Cu substituting for W at the (211) twin boundary in C11b WSi2, one solute atom per 0.85 nm² by r2SCAN (remark: not checked against measurements) -> segregation energy at the most stable site, relative to a substitutional site in bulk WSi$_2$ (negative = favorable segregation) -1.02 eV
S_Si substitutional defect at the coincidence-site interface of tetragonal-phase WSi$_2$(110) and Ti-terminated TiN(111), one solute atom per 0.71 nm², matched at 4:9 surface cells, rotated by 0.2°, TiN strained by 1.2% and 0.4% by PBEsol (remark: not checked against measurements; an idealized interface, with no sites tried inside the TiN) -> segregation energy at the most stable site, relative to a substitutional site in bulk WSi$_2$ (negative = favorable segregation) -1.53 eV
C substituting for Si at the coincidence interface of tetragonal WSi2(110) with Si-terminated 3C-SiC(111), substituting for Si 0.3 Å from the interface plane, one solute atom per 0.71 nm², matched at 4:9 surface cells, rotated by 0.2°, SiC strained by -1.7% and -2.5% by r2SCAN (remark: not checked against measurements; an idealized interface, with no sites tried inside the SiC; a lower, rearranged form isn't counted; the solute relaxes over 1 Å off that site) -> segregation energy relative to a substitutional site in bulk WSi$_2$ (negative = favorable segregation) -1.48 eV